Relaxed structures from a DFT study of these cases:
- a Ga dangling bond (backed by three N) with added F near the interface of Si3N4 on the polar faces of GaN
- a Ga dangling bond (backed by three N) near the interface of Si3N4 on the polar faces of GaN

They can include metastable forms and reference structures, such as a clean host or a free molecule. Learned potentials proposed many of the starting structures, and made any amorphous part.

A periodic cell (FGa75H20N146Si50, charge +2), relaxed in r2SCAN:
292
Lattice="11.4786 0 0 -0.4415 11.4701 0 -0.2932 -0.2245 23.9293" pbc="T T T"
H 7.24 10.3 0.021
N 10.161 1.23 0.443
N 0.032 6.63 0.543
N 9.183 4.402 0.686
N 6.992 1.965 0.794
N 3.84 2.715 0.839
N 0.76 3.567 0.839
N 6.131 4.981 0.762
N 2.169 8.859 0.824
N 10.539 9.636 0.775
N 4.301 11.093 0.782
N 1.685 0.443 0.887
N 3.053 5.776 0.904
N 8.302 7.354 0.924
N 5.264 8.08 0.887
N 7.417 10.404 1.009
Ga 8.736 2.499 1.256
Ga 10.128 7.842 1.349
Ga 9.23 10.971 1.318
Ga 0.382 1.693 1.373
Ga 5.696 3.173 1.414
Ga 10.945 4.877 1.424
Ga 4.771 6.268 1.415
Ga 1.768 7.043 1.374
Ga 0.836 10.169 1.385
Ga 6.533 0.273 1.452
Ga 3.394 0.907 1.468
Ga 2.575 4.065 1.474
Ga 7.848 5.561 1.462
Ga 3.92 9.339 1.494
Ga 7 8.615 1.559
N 0.356 1.742 3.339
N 8.796 2.505 3.266
N 10.967 4.833 3.34
N 1.693 7.09 3.347
N 10.107 7.848 3.306
N 9.221 10.938 3.293
N 6.534 0.198 3.401
N 3.473 0.949 3.409
N 5.655 3.26 3.368
N 2.571 4.005 3.408
N 7.875 5.55 3.378
N 4.812 6.316 3.377
N 3.91 9.365 3.409
N 0.817 10.127 3.352
N 7.002 8.612 3.46
Ga 1.681 0.452 3.995
Ga 10.087 1.235 3.993
Ga 7.015 1.996 3.962
Ga 3.905 2.736 4.033
Ga 0.8 3.513 4.002
Ga 9.209 4.268 3.984
Ga 6.104 5.03 4.02
Ga 3.025 5.809 3.99
Ga -0.055 6.603 4.017
Ga 8.352 7.335 4.016
Ga 2.125 8.865 4.02
Ga 10.528 9.647 3.973
Ga 7.457 10.426 4.005
Ga 5.231 8.085 4.056
Ga 4.348 11.156 4.059
N 7.01 1.989 5.929
N 9.217 4.275 5.933
N 3.023 5.807 5.948
N 10.531 9.647 5.93
N 1.689 0.457 5.964
N 10.094 1.224 5.952
N 3.903 2.744 5.981
N 0.811 3.511 5.953
N 6.116 5.035 5.959
N -0.063 6.583 5.961
N 8.346 7.344 5.955
N 5.228 8.093 5.987
N 2.13 8.875 5.965
N 7.457 10.413 5.955
N 4.344 11.16 6.001
Ga 6.567 0.209 6.592
Ga 3.448 0.966 6.621
Ga 0.378 1.733 6.62
Ga 8.766 2.494 6.585
Ga 5.679 3.246 6.588
Ga 2.576 4.027 6.598
Ga 10.98 4.79 6.59
Ga 7.887 5.554 6.561
Ga 4.786 6.3 6.6
Ga 1.713 7.086 6.594
Ga 10.104 7.878 6.598
Ga 7.007 8.624 6.572
Ga 3.896 9.367 6.605
Ga 0.808 10.148 6.616
Ga 9.219 10.911 6.605
N 8.762 2.497 8.538
N 5.674 3.24 8.541
N 10.996 4.791 8.543
N 7.884 5.566 8.499
N 4.79 6.287 8.549
N 1.721 7.088 8.537
N 10.113 7.904 8.549
N 7 8.625 8.516
N 3.895 9.351 8.546
N 6.557 0.194 8.555
N 3.449 0.969 8.589
N 0.388 1.731 8.594
N 2.578 4.022 8.559
N 0.818 10.145 8.589
N 9.222 10.91 8.566
Ga 9.208 4.301 9.125
Ga -0.052 6.601 9.136
Ga 8.338 7.354 9.117
Ga 5.241 8.08 9.136
Ga 4.336 11.13 9.144
Ga 10.086 1.227 9.194
Ga 6.999 1.979 9.184
Ga 3.907 2.767 9.194
Ga 0.834 3.516 9.239
Ga 6.135 5.021 9.153
Ga 3.017 5.803 9.198
Ga 2.137 8.858 9.218
Ga 7.454 10.393 9.177
Ga 1.692 0.44 9.257
Ga 10.546 9.677 9.279
N 8.35 7.377 11.035
N 10.069 1.242 11.136
N 9.202 4.339 11.051
N 6.148 4.987 11.108
N -0.055 6.635 11.059
N 5.251 8.046 11.076
N 7.442 10.388 11.145
N 4.295 11.083 11.097
N 6.997 1.957 11.156
N 3.91 2.766 11.173
N 0.834 3.527 11.245
N 3.012 5.797 11.154
N 2.15 8.832 11.18
N 1.712 0.425 11.267
N 10.56 9.742 11.319
Ga 10.961 4.869 11.65
Ga 6.501 0.146 11.701
Ga 3.496 0.958 11.65
Ga 8.78 2.564 11.696
Ga 7.879 5.624 11.708
Ga 4.807 6.252 11.7
Ga 10.094 7.897 11.727
Ga 7.005 8.587 11.7
Ga 3.936 9.272 11.746
Ga 5.693 3.226 11.783
Ga 1.677 7.049 11.809
Ga 0.345 1.718 11.859
Ga 2.604 4.052 11.918
Ga 9.132 10.999 11.869
Ga 0.925 10.093 12.007
H 0.22 1.522 13.397
N 6.114 -0.057 13.525
F 3.912 1.222 13.575
N 8.943 2.949 13.55
N 10.79 5.197 13.586
N 8.079 5.777 13.631
N 5.009 6.099 13.606
N 9.999 7.812 13.63
N 6.983 8.28 13.594
N 1.411 7.109 13.744
N 4.059 8.674 13.745
N 2.973 4.262 13.825
N 9.023 -0.015 13.931
N 5.599 3.143 13.868
H -0.023 4.528 14.001
N 1.56 9.799 13.961
H 6.57 3.37 14.108
Si 9.146 4.568 14.081
H 4.266 9.614 14.121
Si 8.4 7.42 14.151
Si 5.498 7.613 14.197
Si -0.22 6.826 14.267
Si 4.601 4.634 14.367
Si 5.488 1.277 14.486
H 0.448 2.661 14.457
Si 2.388 8.329 14.478
H 9.322 10.96 14.477
Si 6.954 11.165 14.615
Si 8.812 1.706 14.703
N 7.215 1.355 15.236
N 0.544 3.401 15.16
Si 2.156 3.917 15.294
Si 0.884 10.585 15.254
N 1.511 0.795 15.507
N 10.662 10.631 15.681
N 9.196 4.33 15.751
N 4.646 0.444 15.916
N 10.078 1.83 15.909
N 3.335 2.749 15.883
N 5.696 7.637 15.91
N 8.471 7.854 15.859
N 6.582 10.164 15.928
N -0.384 6.784 16.019
N 4.727 4.819 16.099
Si 10.597 3.452 16.178
N 2.812 8.034 16.173
Si -0.122 0.794 16.278
Si 3.011 1.156 16.278
H 9.033 5.121 16.358
N 1.959 5.261 16.414
Si 7.04 8.581 16.445
Si 9.806 7.579 16.901
Si 4.383 7.916 16.909
N 1.285 10.016 16.896
Si 5.273 10.865 16.917
H 6.409 2.025 17.045
Si 4.553 3.333 16.99
Si 3.46 5.389 17.212
Si 0.492 5.747 17.161
Si -0.367 10.189 17.301
N 4.242 9.57 17.526
N 11.072 4.201 17.618
Si 2.504 9.16 17.609
N 5.689 2.323 17.712
H 6.814 6.033 17.841
N 2.58 1.343 17.927
N 10.304 8.906 17.948
N -0.145 0.309 18.006
N 9.403 6.43 18.098
N 4.072 6.69 18.109
N 6.856 0.106 18.176
N 3.503 3.989 18.202
N 7.086 8.756 18.157
H 1.962 0.634 18.298
N 0.607 6.738 18.598
H 8.748 2.129 18.651
Si 7.931 5.979 18.796
Si 2.671 2.716 18.943
Si 7.375 10.348 18.886
N 9.644 2.195 19.128
Si 10.064 3.873 19.058
Si 5.916 1.253 19.157
N 8.363 4.417 19.342
N 2.11 8.838 19.339
Si 10.363 0.676 19.424
Si 10.57 6.504 19.382
N 8.98 10.662 19.509
Si 10.11 9.292 19.646
Si 6.508 8.118 19.724
Si 4.285 6.27 19.834
Si 1.611 7.258 19.945
N 4.981 -0.083 19.956
N 1.307 3.017 19.977
N 3.825 2.284 20.111
N 10.942 4.967 20.081
N 5.433 4.892 20.161
N 2.572 5.85 20.277
N 7.508 6.854 20.252
N 9.897 7.764 20.328
N 4.901 7.913 20.279
N 6.645 9.745 20.324
N 6.403 2.466 20.358
Si 7.126 4.025 20.441
N 2.143 0.309 20.504
Si 1.138 4.644 20.622
N -0.027 9.875 20.605
Si 1.72 10.054 20.586
Si 3.777 0.727 20.796
Si 4.898 3.359 20.754
Si 4.786 9.723 20.813
N 10.989 0.923 21.14
Si 1.128 1.582 21.06
H -0.39 10.684 21.128
Si 8.694 7.362 21.488
H 0.17 8.23 21.527
N 0.696 7.355 21.556
N 3.137 9.867 21.68
Si 7.263 10.09 21.924
N 8.362 0.28 22.151
N 7.364 4.291 22.175
N 0.783 4.821 22.331
N 8.206 8.739 22.329
N 4.515 3.63 22.41
N 9.551 6.014 22.363
N 5.531 10.138 22.41
H 7.564 0.815 22.519
N 4.078 0.931 22.471
Si 9.802 1.251 22.505
N 1.671 2.281 22.549
N 10.124 3.027 22.518
H 5.492 6.111 22.557
Si -0.163 6.228 22.657
Si 8.969 4.386 22.843
Si 5.789 4.716 22.944
Si 3.432 2.397 23.049
Si 0.376 3.342 23.048
Si 4.054 10.821 22.965
H 1.936 8.63 23.731
H 10.169 9.394 23.684
H 7.95 7.285 23.843
H 5.013 7.914 23.796

A periodic cell (FGa75H20N146Si50, charge +1, net moment 1 μB), relaxed in r2SCAN:
292
Lattice="11.4786 0 0 -0.4415 11.4701 0 -0.2932 -0.2245 23.9293" pbc="T T T"
H 7.243 10.299 0.023
N 10.161 1.232 0.444
N 0.034 6.629 0.545
N 9.184 4.404 0.687
N 6.993 1.966 0.797
N 3.84 2.714 0.841
N 0.763 3.566 0.839
N 6.133 4.981 0.767
N 2.169 8.857 0.829
N 10.54 9.635 0.781
N 4.302 11.093 0.782
N 1.687 0.435 0.854
N 3.057 5.776 0.882
N 8.304 7.354 0.927
N 5.265 8.079 0.892
N 7.418 10.404 1.012
Ga 8.738 2.499 1.252
Ga 10.134 7.84 1.347
Ga 9.233 10.971 1.315
Ga 6.531 0.274 1.448
Ga 0.398 1.682 1.362
Ga 5.693 3.171 1.411
Ga 10.95 4.875 1.421
Ga 4.76 6.264 1.415
Ga 1.779 7.034 1.368
Ga 0.841 10.179 1.384
Ga 3.378 0.903 1.459
Ga 2.581 4.078 1.469
Ga 7.848 5.56 1.462
Ga 3.919 9.339 1.492
Ga 7 8.614 1.558
N 0.357 1.741 3.338
N 8.798 2.504 3.269
N 10.969 4.832 3.341
N 10.108 7.846 3.309
N 9.222 10.937 3.295
N 6.534 0.196 3.402
N 3.475 0.948 3.408
N 5.655 3.26 3.37
N 2.572 4.002 3.41
N 7.876 5.548 3.381
N 4.815 6.315 3.383
N 1.694 7.088 3.351
N 3.911 9.363 3.411
N 0.817 10.123 3.359
N 7.004 8.611 3.462
Ga 1.682 0.449 3.987
Ga 10.091 1.235 3.989
Ga 7.015 1.995 3.957
Ga 3.903 2.734 4.029
Ga 0.803 3.509 3.998
Ga 9.212 4.266 3.982
Ga 6.104 5.029 4.019
Ga 3.026 5.807 3.983
Ga -0.051 6.601 4.016
Ga 8.354 7.334 4.015
Ga 2.123 8.861 4.018
Ga 10.531 9.645 3.971
Ga 7.458 10.426 4.002
Ga 5.231 8.082 4.055
Ga 4.346 11.156 4.055
N 7.01 1.986 5.929
N 9.217 4.272 5.934
N 3.024 5.804 5.949
N 10.531 9.644 5.933
N 1.689 0.455 5.964
N 10.094 1.222 5.954
N 3.904 2.741 5.983
N 0.811 3.509 5.955
N 6.117 5.032 5.962
N -0.063 6.581 5.964
N 8.346 7.342 5.956
N 5.229 8.091 5.99
N 2.131 8.872 5.968
N 7.458 10.411 5.956
N 4.345 11.157 6.002
Ga 6.566 0.207 6.59
Ga 3.448 0.963 6.618
Ga 0.379 1.73 6.617
Ga 8.766 2.49 6.583
Ga 5.679 3.243 6.586
Ga 2.577 4.024 6.596
Ga 10.981 4.787 6.589
Ga 7.887 5.551 6.561
Ga 4.786 6.297 6.599
Ga 1.714 7.083 6.593
Ga 10.105 7.876 6.598
Ga 7.007 8.622 6.571
Ga 3.896 9.365 6.604
Ga 0.809 10.146 6.613
Ga 9.219 10.909 6.604
N 8.762 2.494 8.539
N 5.675 3.236 8.543
N 10.995 4.788 8.544
N 7.883 5.563 8.5
N 1.721 7.085 8.54
N 6.999 8.622 8.517
N 3.894 9.348 8.546
N 6.557 0.191 8.555
N 3.449 0.965 8.588
N 0.388 1.728 8.596
N 2.578 4.019 8.561
N 4.789 6.284 8.55
N 10.112 7.901 8.55
N 0.818 10.141 8.59
N 9.221 10.906 8.566
Ga 9.207 4.297 9.125
Ga -0.053 6.598 9.137
Ga 8.338 7.351 9.117
Ga 5.24 8.077 9.136
Ga 4.335 11.127 9.145
Ga 10.085 1.223 9.194
Ga 6.999 1.975 9.186
Ga 3.908 2.762 9.192
Ga 0.832 3.512 9.238
Ga 6.135 5.017 9.154
Ga 3.015 5.798 9.2
Ga 2.137 8.855 9.22
Ga 7.453 10.39 9.178
Ga 1.693 0.436 9.259
Ga 10.546 9.675 9.281
N 8.348 7.374 11.034
N 10.068 1.238 11.137
N 9.201 4.336 11.051
N 6.146 4.984 11.109
N -0.056 6.632 11.059
N 5.248 8.042 11.076
N 7.442 10.384 11.145
N 4.294 11.078 11.095
N 6.997 1.952 11.158
N 3.91 2.76 11.174
N 0.832 3.523 11.246
N 3.009 5.79 11.16
N 2.15 8.827 11.181
N 1.712 0.42 11.269
N 10.559 9.74 11.319
Ga 6.499 0.139 11.709
Ga 3.497 0.951 11.655
Ga 8.779 2.561 11.699
Ga 10.958 4.867 11.653
Ga 7.879 5.622 11.713
Ga 4.806 6.249 11.703
Ga 10.092 7.895 11.73
Ga 7.003 8.583 11.702
Ga 5.694 3.223 11.786
Ga 1.674 7.047 11.815
Ga 3.935 9.269 11.753
Ga 0.343 1.712 11.859
Ga 2.605 4.041 11.91
Ga 9.13 10.995 11.875
Ga 0.925 10.087 12.015
H 0.22 1.524 13.397
N 6.108 -0.079 13.526
F 3.914 1.225 13.573
N 8.943 2.947 13.55
N 10.785 5.197 13.585
N 8.073 5.773 13.633
N 4.994 6.1 13.609
N 9.997 7.814 13.629
N 6.98 8.272 13.591
N 1.411 7.099 13.747
N 4.055 8.673 13.745
N 2.981 4.234 13.836
N 9.025 -0.018 13.929
N 5.603 3.144 13.869
H -0.029 4.528 14.003
N 1.557 9.795 13.961
H 6.575 3.367 14.107
Si 9.14 4.567 14.083
H 4.265 9.613 14.118
Si 8.399 7.416 14.152
Si 5.493 7.613 14.2
Si -0.224 6.828 14.269
Si 4.615 4.634 14.374
Si 5.505 1.263 14.488
H 0.448 2.666 14.456
Si 2.386 8.324 14.489
H 9.323 10.959 14.479
Si 6.954 11.161 14.614
Si 8.807 1.704 14.705
N 7.217 1.354 15.235
N 0.537 3.407 15.157
Si 2.141 3.931 15.311
Si 0.888 10.587 15.254
N 1.515 0.799 15.502
N 10.666 10.635 15.681
N 9.188 4.327 15.751
N 4.647 0.45 15.912
N 10.081 1.831 15.905
N 3.321 2.766 15.894
N 5.693 7.639 15.909
N 8.468 7.854 15.857
N 6.586 10.165 15.931
N -0.389 6.785 16.017
N 4.731 4.821 16.1
Si 10.591 3.455 16.18
N 2.807 8.034 16.176
Si -0.12 0.796 16.278
Si 3.019 1.152 16.271
H 9.03 5.12 16.359
N 1.955 5.27 16.414
Si 7.038 8.582 16.447
Si 9.802 7.582 16.903
Si 4.379 7.928 16.908
N 1.29 10.024 16.895
Si 5.273 10.864 16.922
H 6.411 2.025 17.039
Si 4.569 3.343 17.001
Si 3.458 5.398 17.212
Si 0.488 5.755 17.166
Si -0.363 10.192 17.303
N 4.248 9.574 17.533
N 11.071 4.205 17.614
Si 2.511 9.166 17.609
N 5.705 2.339 17.714
H 6.813 6.037 17.84
N 2.588 1.352 17.92
N 10.304 8.91 17.945
N -0.14 0.314 18.004
N 9.399 6.43 18.094
N 4.076 6.694 18.107
N 6.861 0.112 18.175
N 3.502 3.99 18.192
N 7.088 8.757 18.159
H 1.95 0.651 18.276
N 0.603 6.745 18.596
H 8.743 2.132 18.654
Si 7.928 5.984 18.799
Si 2.67 2.72 18.945
Si 7.376 10.35 18.884
N 9.645 2.198 19.12
Si 10.062 3.879 19.058
Si 5.925 1.261 19.159
N 8.358 4.419 19.338
N 2.109 8.844 19.338
Si 10.363 0.679 19.424
Si 10.565 6.507 19.383
N 8.982 10.666 19.505
Si 6.506 8.118 19.728
Si 10.112 9.29 19.65
Si 4.282 6.276 19.837
Si 1.606 7.263 19.947
N 4.983 -0.071 19.953
N 1.299 3.022 19.965
N 3.819 2.294 20.117
N 10.931 4.97 20.08
N 5.427 4.892 20.161
N 2.568 5.852 20.268
N 7.5 6.851 20.254
N 9.899 7.767 20.326
N 4.897 7.918 20.28
N 6.644 9.748 20.322
N 6.404 2.467 20.368
Si 7.122 4.029 20.441
N 2.144 0.318 20.499
Si 1.126 4.647 20.618
N -0.024 9.884 20.6
Si 1.72 10.061 20.582
Si 3.778 0.732 20.796
Si 4.9 3.36 20.761
Si 4.785 9.732 20.809
N 10.99 0.93 21.137
Si 1.13 1.59 21.058
H -0.386 10.694 21.12
Si 8.695 7.366 21.48
H 0.171 8.228 21.526
N 0.708 7.362 21.564
N 3.139 9.878 21.676
Si 7.262 10.091 21.923
N 8.364 0.282 22.149
N 7.365 4.297 22.177
N 0.779 4.825 22.327
N 8.205 8.742 22.327
N 4.517 3.633 22.416
N 9.55 6.021 22.366
N 5.531 10.143 22.409
H 7.564 0.82 22.505
N 4.079 0.937 22.472
Si 9.803 1.255 22.503
N 1.675 2.294 22.54
N 10.123 3.031 22.521
H 5.495 6.115 22.563
Si -0.161 6.233 22.654
Si 8.971 4.392 22.841
Si 5.789 4.719 22.948
Si 3.43 2.401 23.049
Si 0.38 3.347 23.046
Si 4.053 10.826 22.962
H 1.934 8.63 23.736
H 10.174 9.394 23.689
H 7.955 7.284 23.846
H 5.012 7.911 23.802

A periodic cell (FGa75H20N146Si50, charge +2), relaxed in r2SCAN:
292
Lattice="11.4786 0 0 -0.4415 11.4701 0 -0.2932 -0.2245 23.9293" pbc="T T T"
H 7.244 10.311 0.029
N 10.161 1.231 0.449
N 0.036 6.633 0.537
N 9.183 4.406 0.684
N 1.691 0.438 0.847
N 6.994 1.971 0.8
N 3.84 2.716 0.84
N 0.762 3.569 0.836
N 6.127 4.984 0.76
N 2.172 8.864 0.833
N 10.544 9.641 0.784
N 4.304 11.098 0.789
N 3.059 5.782 0.862
N 8.306 7.361 0.926
N 5.268 8.086 0.896
N 7.42 10.41 1.017
Ga 8.74 2.505 1.249
Ga 10.138 7.845 1.34
Ga 9.236 10.975 1.317
Ga 0.407 1.683 1.359
Ga 5.692 3.177 1.408
Ga 10.952 4.881 1.413
Ga 4.753 6.271 1.409
Ga 1.787 7.036 1.358
Ga 0.847 10.189 1.387
Ga 6.532 0.28 1.45
Ga 3.375 0.907 1.461
Ga 2.585 4.092 1.46
Ga 7.845 5.566 1.451
Ga 3.921 9.344 1.496
Ga 7.002 8.62 1.559
N 0.364 1.753 3.34
N 8.803 2.518 3.27
N 10.974 4.846 3.335
N 1.7 7.103 3.349
N 10.113 7.858 3.306
N 9.227 10.949 3.299
N 6.54 0.209 3.408
N 3.482 0.96 3.412
N 5.659 3.274 3.372
N 2.578 4.014 3.407
N 7.88 5.562 3.375
N 4.821 6.332 3.384
N 3.918 9.378 3.417
N 0.824 10.135 3.366
N 7.009 8.625 3.467
Ga 7.021 2.011 3.948
Ga 1.691 0.463 3.983
Ga 10.099 1.25 3.98
Ga 3.906 2.747 4.024
Ga 0.809 3.524 3.986
Ga 9.217 4.283 3.971
Ga 6.109 5.046 4.01
Ga 3.031 5.82 3.971
Ga -0.043 6.615 4.005
Ga 8.36 7.347 4.005
Ga 2.132 8.873 4.015
Ga 10.539 9.657 3.964
Ga 7.464 10.439 3.998
Ga 5.237 8.097 4.054
Ga 4.351 11.17 4.054
N 7.019 2.01 5.929
N 0.819 3.531 5.948
N 9.225 4.298 5.93
N 3.033 5.824 5.946
N 10.541 9.662 5.931
N 1.705 0.476 5.969
N 10.105 1.243 5.952
N 3.91 2.758 5.987
N 6.125 5.057 5.959
N -0.053 6.602 5.959
N 8.354 7.364 5.955
N 5.237 8.117 5.998
N 2.147 8.892 5.972
N 7.466 10.433 5.961
N 4.355 11.178 6.01
Ga 7.895 5.575 6.549
Ga 6.575 0.233 6.577
Ga 3.462 0.982 6.621
Ga 0.391 1.754 6.601
Ga 8.778 2.517 6.565
Ga 5.685 3.27 6.569
Ga 2.583 4.046 6.581
Ga 10.991 4.81 6.575
Ga 4.792 6.32 6.588
Ga 1.723 7.103 6.582
Ga 10.115 7.893 6.585
Ga 7.016 8.643 6.563
Ga 3.907 9.39 6.607
Ga 0.822 10.164 6.597
Ga 9.233 10.93 6.587
N 8.778 2.529 8.53
N 5.681 3.276 8.531
N 11.009 4.814 8.538
N 7.892 5.598 8.5
N 4.798 6.318 8.549
N 1.732 7.114 8.535
N 10.123 7.921 8.547
N 7.011 8.654 8.526
N 6.574 0.231 8.558
N 3.476 0.982 8.617
N 0.404 1.754 8.586
N 2.586 4.047 8.552
N 3.913 9.387 8.57
N 0.835 10.163 8.578
N 9.24 10.931 8.56
Ga 7.01 2.027 9.148
Ga 9.222 4.335 9.106
Ga 6.142 5.052 9.139
Ga -0.038 6.621 9.127
Ga 8.353 7.381 9.104
Ga 5.25 8.104 9.127
Ga 7.47 10.431 9.144
Ga 1.699 0.456 9.234
Ga 10.101 1.254 9.166
Ga 3.917 2.802 9.178
Ga 0.844 3.539 9.226
Ga 3.023 5.827 9.187
Ga 2.148 8.88 9.21
Ga 4.374 11.155 9.165
Ga 10.568 9.691 9.252
N 9.209 4.39 11.041
N 8.359 7.422 11.046
N 10.078 1.267 11.115
N 7.01 2.041 11.127
N 6.151 5.029 11.103
N 3.019 5.827 11.143
N -0.044 6.657 11.056
N 5.269 8.084 11.093
N 7.46 10.445 11.136
N 3.915 2.8 11.163
N 0.837 3.548 11.238
N 2.172 8.859 11.181
N 4.379 11.123 11.189
N 1.727 0.437 11.252
N 10.594 9.752 11.293
Ga 3.502 0.993 11.575
Ga 8.8 2.613 11.65
Ga 10.972 4.892 11.649
Ga 7.021 8.642 11.62
Ga 6.585 0.271 11.677
Ga 7.88 5.663 11.691
Ga 4.804 6.284 11.689
Ga 10.123 7.92 11.725
Ga 0.359 1.739 11.839
Ga 5.684 3.278 11.782
Ga 1.687 7.07 11.81
Ga 3.941 9.299 11.751
Ga 9.193 11.002 11.811
Ga 2.599 4.086 11.927
Ga 0.947 10.113 12.016
H 0.2 1.484 13.366
F 3.98 1.117 13.535
N 8.913 2.935 13.52
N 10.751 5.206 13.582
N 8.055 5.867 13.628
N 5.032 6.178 13.594
N 10.029 7.862 13.633
N 6.479 0.193 13.68
N 1.399 7.117 13.734
N 7.016 8.599 13.657
N 2.94 4.312 13.801
N 4.053 8.742 13.77
N 5.544 3.195 13.855
N 8.614 11.261 13.871
H -0.075 4.524 14.008
N 1.559 9.812 13.962
H 6.517 3.389 14.108
Si 9.091 4.584 14.066
Si 8.462 7.473 14.178
Si 5.447 7.671 14.238
H 4.159 9.658 14.228
Si 4.546 4.701 14.349
Si -0.216 6.826 14.271
Si 7.071 10.387 14.341
H 0.414 2.632 14.418
H 9.414 10.867 14.431
Si 8.8 1.544 14.527
Si 2.35 8.327 14.499
Si 5.321 1.354 14.569
N 7.083 1.198 14.791
N 0.506 3.36 15.131
Si 2.147 3.875 15.254
Si 0.873 10.585 15.256
N 1.467 0.797 15.493
N 9.125 4.31 15.726
N 10.65 10.598 15.677
N 9.988 1.764 15.802
N 3.373 2.68 15.808
N 4.616 0.383 15.901
N 5.693 7.616 15.923
N 8.473 7.869 15.872
N 6.595 10.104 15.926
N -0.402 6.761 16.01
Si 10.525 3.403 16.126
N 4.675 4.825 16.075
N 2.791 8.02 16.168
Si -0.178 0.774 16.252
Si 2.961 1.138 16.297
H 9.016 5.101 16.35
N 1.922 5.208 16.393
Si 7.033 8.526 16.525
Si 9.821 7.573 16.919
Si 4.356 7.896 16.918
N 1.289 10.031 16.896
Si 5.281 10.839 16.901
Si 4.522 3.323 16.955
H 6.472 2.087 17.101
Si 3.415 5.369 17.206
Si 0.466 5.695 17.15
Si -0.367 10.192 17.311
N 4.252 9.549 17.515
N 11.014 4.145 17.572
Si 2.505 9.159 17.612
N 5.68 2.338 17.683
H 6.808 6.037 17.845
N 2.552 1.33 17.928
N 10.31 8.904 17.95
N -0.182 0.324 17.979
N 6.837 0.097 18.148
N 9.391 6.416 18.087
N 4.045 6.669 18.103
N 3.481 3.963 18.171
N 7.09 8.735 18.198
H 1.994 0.602 18.347
N 0.594 6.711 18.57
Si 7.922 5.976 18.806
Si 2.671 2.702 18.94
Si 7.359 10.349 18.898
Si 10.034 3.852 19.03
Si 5.872 1.256 19.148
N 9.612 2.179 19.111
H 8.612 2.152 19.282
N 8.346 4.412 19.342
N 2.096 8.828 19.331
Si 10.347 0.667 19.423
Si 10.563 6.481 19.379
N 8.97 10.654 19.504
Si 10.102 9.275 19.658
Si 4.267 6.252 19.836
Si 6.498 8.102 19.765
N 4.97 -0.105 19.946
Si 1.597 7.239 19.93
N 1.318 3.001 19.975
N 10.927 4.936 20.049
N 3.866 2.245 20.064
N 5.419 4.876 20.155
N 6.421 2.456 20.346
N 2.558 5.831 20.258
N 7.494 6.831 20.266
N 9.891 7.745 20.316
N 4.885 7.899 20.282
N 6.631 9.742 20.333
Si 7.102 4.041 20.443
N 2.135 0.3 20.504
Si 1.117 4.626 20.61
N -0.036 9.873 20.596
Si 1.71 10.043 20.589
Si 3.772 0.703 20.797
Si 4.902 3.336 20.751
Si 4.771 9.715 20.819
N 10.983 0.906 21.144
Si 1.122 1.572 21.066
H -0.395 10.686 21.117
N 0.701 7.345 21.543
Si 8.697 7.351 21.484
H 0.161 8.21 21.507
N 3.13 9.865 21.68
Si 7.255 10.083 21.933
N 8.358 0.275 22.152
N 7.354 4.293 22.175
N 0.769 4.813 22.315
N 8.203 8.731 22.32
N 4.509 3.616 22.4
N 9.55 6.007 22.359
N 5.521 10.129 22.416
H 7.56 0.814 22.513
N 4.074 0.928 22.468
Si 9.802 1.243 22.514
N 1.671 2.283 22.542
N 10.116 3.018 22.519
H 5.473 6.106 22.551
Si -0.16 6.224 22.649
Si 8.965 4.382 22.837
Si 5.775 4.714 22.942
Si 0.376 3.34 23.044
Si 4.047 10.82 22.971
Si 3.422 2.392 23.051
H 1.94 8.643 23.741
H 10.188 9.406 23.692
H 7.954 7.298 23.845
H 5.013 7.921 23.805
